NiAg2Sn4 (C2/m)
functional: r²SCAN+rVV10
D(E) averaged from about 0.2 eV below to about 0.2 eV above E$_F$: 0.351 states/eV per atom

Nb6Mg3Ag (Amm2)
functional: GGA-PBEsol
D(E) averaged from about 0.2 eV below to about 0.2 eV above E$_F$: 0.736 states/eV per atom
G$_{VRH}$: 45.29 GPa
modulus of elasticity (Hill average): 117.5 GPa
VRH Poisson's ratio: 0.297
longitudinal wave speed c$_L$ in a polycrystal: 4.864 km/s
speed of sound (shear waves, polycrystal): 2.611 km/s

rhombohedral Ta$_2$W$_3$ (R$\bar{3}$m, rhombohedral)
functional: vdW-DF-cx
D(E) averaged from about 0.2 eV below to about 0.2 eV above E$_F$: 0.504 states/eV per atom

Cs2CrClBr5 (I4mm), +2.4% biaxial strain in the (001) plane, other dimensions held
functional: GGA-PBEsol
D(E) averaged from about 0.2 eV below to about 0.2 eV above E$_F$: 1.130 states/eV per atom
degree of spin polarisation around E$_F$: 72.24 %
largest local magnetic moment (spin contribution): 2.093 Bohr magnetons
strain energy: 2.828 meV/atom
average in-plane normal stress (+ tensile, − compressive): 0.499 GPa

tetragonal AgCo (P4/nmm, tetragonal)
functional: DFT-LDA
D(E) averaged from about 0.2 eV below to about 0.2 eV above E$_F$: 0.743 states/eV per atom
mean Fermi velocity ⟨v$_F$⟩: 3.526 10⁵ m/s
degree of spin polarisation around E$_F$: -51.76 %
G$_{VRH}$: 60.46 GPa
modulus of elasticity (Hill average): 162.3 GPa
elastic stiffness coefficient c$_{11}$: 265.1 GPa

orthorhombic RhV (Pmma, orthorhombic)
functional: TPSS
D(E) averaged from about 0.2 eV below to about 0.2 eV above E$_F$: 1.395 states/eV per atom
mean Fermi velocity ⟨v$_F$⟩: 2.822 10⁵ m/s

monoclinic Co$_2$Ga$_3$Mg$_2$ (C2/m, monoclinic), under biaxial strain of +2% in the (001) plane, other dimensions fixed
functional: r²SCAN
D(E) averaged from about 0.2 eV below to about 0.2 eV above E$_F$: 0.567 states/eV per atom
strain energy: 6.200 meV/atom
average in-plane normal stress (+ tensile, − compressive): 3.417 GPa

Sc4CGa2 (I4/mmm)
functional: HSE
D(E) averaged from about 0.2 eV below to about 0.2 eV above E$_F$: 0.336 states/eV per atom
elastic stiffness coefficient c$_{11}$: 190.2 GPa
elastic stiffness coefficient c$_{12}$: 10.51 GPa
elastic stiffness coefficient c$_{13}$: 52.55 GPa
elastic stiffness coefficient c$_{33}$: 118.8 GPa
elastic stiffness coefficient c$_{44}$: -12.46 GPa

tetragonal FeMn$_4$Ni$_4$Pt (P4/m, tetragonal)
functional: PBEsol+SOC
D(E) averaged from about 0.2 eV below to about 0.2 eV above E$_F$: 0.805 states/eV per atom
largest local magnetic moment (spin contribution): 3.449 Bohr magnetons
largest magnitude of the atomic orbital moment μ$_L$: 0.065 Bohr magnetons

rhombohedral H$_6$MnTi (R$\bar{3}$m, rhombohedral)
functional: r²SCAN
D(E) averaged from about 0.2 eV below to about 0.2 eV above E$_F$: 0.272 states/eV per atom
degree of spin polarisation around E$_F$: 18.12 %
largest local magnetic moment (spin contribution): 2.864 Bohr magnetons

Mg5Pd4Pt (P4/mmm)
functional: N12-SX
remark: doubtful
D(E) averaged from about 0.2 eV below to about 0.2 eV above E$_F$: 0.209 states/eV per atom

ZnInPO (Pmc21), -2.25% uniaxial strain along [100]
functional: v2-sregTM
D(E) averaged from about 0.2 eV below to about 0.2 eV above E$_F$: 0.069 states/eV per atom

orthorhombic Co$_2$MnNi$_4$Pd (Pmmm, orthorhombic)
functional: OFR2
D(E) averaged from about 0.2 eV below to about 0.2 eV above E$_F$: 1.100 states/eV per atom
degree of spin polarisation around E$_F$: -51.68 %
largest local magnetic moment (spin contribution): 3.208 Bohr magnetons

CoNi2Ga (P4/mmm)
functional: r²SCAN
D(E) averaged from about 0.2 eV below to about 0.2 eV above E$_F$: 0.586 states/eV per atom
mean Fermi velocity ⟨v$_F$⟩: 2.855 10⁵ m/s
degree of spin polarisation around E$_F$: -62.61 %
largest local magnetic moment (spin contribution): 1.790 Bohr magnetons

orthorhombic MoPt$_2$ (Immm, orthorhombic), +1% isotropic strain within the (010) plane
functional: r²SCAN+SOC
D(E) averaged from about 0.2 eV below to about 0.2 eV above E$_F$: 0.600 states/eV per atom
mean Fermi velocity ⟨v$_F$⟩: 5.097 10⁵ m/s

tetragonal GeMn$_2$Ru$_4$Si (P4/mmm, tetragonal)
functional: HSE
D(E) averaged from about 0.2 eV below to about 0.2 eV above E$_F$: 0.447 states/eV per atom
degree of spin polarisation around E$_F$: 81.73 %
G$_{VRH}$: 138.5 GPa
modulus of elasticity (Hill average): 347.4 GPa
elastic stiffness coefficient c$_{11}$: 428.1 GPa
elastic stiffness coefficient c$_{12}$: 125.3 GPa

tetragonal Fe$_3$GaTl$_2$ (P4/mmm, tetragonal)
functional: HSE
remark: doubtful
D(E) averaged from about 0.2 eV below to about 0.2 eV above E$_F$: 0.378 states/eV per atom
degree of spin polarisation around E$_F$: -37.29 %

hexagonal TiS (titanium monosulfide) (P$\bar{6}$m2, hexagonal), P = 8 GPa
functional: GFN1-xTB (tight binding)
D(E) averaged from about 0.2 eV below to about 0.2 eV above E$_F$: 1.559 states/eV per atom
mean Fermi velocity ⟨v$_F$⟩: 0.695 10⁵ m/s

tetragonal Ru$_2$V$_3$ (P4/mmm, tetragonal), +2% isotropic strain within the (110) plane
functional: r²SCAN+rVV10
D(E) averaged from about 0.2 eV below to about 0.2 eV above E$_F$: 1.106 states/eV per atom

CeZnPb (P63/mmc)
functional: r²SCAN
D(E) averaged from about 0.2 eV below to about 0.2 eV above E$_F$: 1.540 states/eV per atom
degree of spin polarisation around E$_F$: 53.82 %
largest local magnetic moment (spin contribution): 0.970 Bohr magnetons

CaIr2In2 (I4/mmm), +3% uniaxial strain along [001]
functional: v2-sregTM
D(E) averaged from about 0.2 eV below to about 0.2 eV above E$_F$: 0.461 states/eV per atom

orthorhombic C$_2$Ga$_2$Nb$_5$Ti (Amm2, orthorhombic)
functional: AM05
D(E) averaged from about 0.2 eV below to about 0.2 eV above E$_F$: 0.491 states/eV per atom

triclinic Co$_2$Cu$_4$Ni (P1, triclinic), lattice fixed to that of Co$_2$PtCu$_4$
functional: GGA-PBEsol
D(E) averaged from about 0.2 eV below to about 0.2 eV above E$_F$: 0.948 states/eV per atom
degree of spin polarisation around E$_F$: -63.14 %
largest local magnetic moment (spin contribution): 1.632 Bohr magnetons

CrC2 (P6/mmm)
functional: OFR2
remark: not the ground state
D(E) averaged from about 0.2 eV below to about 0.2 eV above E$_F$: 0.365 states/eV per atom
mean Fermi velocity ⟨v$_F$⟩: 4.032 10⁵ m/s
degree of spin polarisation around E$_F$: -4.75 %
largest local magnetic moment (spin contribution): 2.246 Bohr magnetons

tetragonal Cd$_6$PtSr (P4/mmm, tetragonal), lattice fixed to that of SrPtIn$_6$
functional: AM05
D(E) averaged from about 0.2 eV below to about 0.2 eV above E$_F$: 0.529 states/eV per atom

tetragonal Fe$_4$MnNiPd$_2$ (P4/mmm, tetragonal), ε_[100] = +2.4%, uniaxial
functional: MGGAC
D(E) averaged from about 0.2 eV below to about 0.2 eV above E$_F$: 0.656 states/eV per atom
degree of spin polarisation around E$_F$: -61.26 %
largest local magnetic moment (spin contribution): 3.640 Bohr magnetons

orthorhombic HgPb$_3$S$_3$Se (Pmmm, orthorhombic)
functional: r²SCAN
D(E) averaged from about 0.2 eV below to about 0.2 eV above E$_F$: 0.048 states/eV per atom

monoclinic S$_2$Se$_2$SnTi (Cm, monoclinic)
functional: rVV10
D(E) averaged from about 0.2 eV below to about 0.2 eV above E$_F$: 0.237 states/eV per atom

NbTiMoCo (P4mm), on the lattice of HfTiMoCo
functional: GGA-PBEsol
D(E) averaged from about 0.2 eV below to about 0.2 eV above E$_F$: 0.861 states/eV per atom
mean Fermi velocity ⟨v$_F$⟩: 2.420 10⁵ m/s

hexagonal C40 titanium disilicide, P = 4.5 GPa
functional: HSE
D(E) averaged from about 0.2 eV below to about 0.2 eV above E$_F$: 0.300 states/eV per atom

tetragonal AgCoNi$_2$Pd$_4$ (P4mm, tetragonal)
functional: r²SCAN
D(E) averaged from about 0.2 eV below to about 0.2 eV above E$_F$: 0.946 states/eV per atom
degree of spin polarisation around E$_F$: -69.03 %
largest local magnetic moment (spin contribution): 2.216 Bohr magnetons

L12 TiCo3 (Pm-3m)
functional: DFT-LDA
D(E) averaged from about 0.2 eV below to about 0.2 eV above E$_F$: 1.453 states/eV per atom
mean Fermi velocity ⟨v$_F$⟩: 2.277 10⁵ m/s
largest local magnetic moment (spin contribution): 0.000 Bohr magnetons
degree of spin polarisation around E$_F$: -71.05 %